Calculated properties

transition-state theory on HSE06-D3(BJ)//r2SCAN+rVV10 with a CCSD(T) cluster correction gives the etch step (*O)SiF3 + H2O(g) → *OH + SiF3(OH)(g) (H2O breaking the last Si-O back bond; once the site has reacted with 1 HF) on fluorine-terminated (0001) surface of α-quartz SiO₂ (9.7 F atoms per nm²) (1.44 nm² surface cell) (remark: r2SCAN+rVV10 missed its lab check on barriers) a log10 of the reaction rate per free site in s⁻¹ from the gas phase at 1 Torr and 25 °C of -16.2, a log10 of the reaction rate per free site in s⁻¹ from the gas phase at 1 Torr and 250 °C of -8.6, a log10 of the reaction rate per free site in s⁻¹ from the gas phase at 1 Torr and 600 °C of -4.5, a decadic logarithm of the barrier-crossing rate constant in s⁻¹ from the adsorbed state at 25 °C of -10.1 and a decadic logarithm of the barrier-crossing rate constant in s⁻¹ from the adsorbed state at 250 °C of -1.1.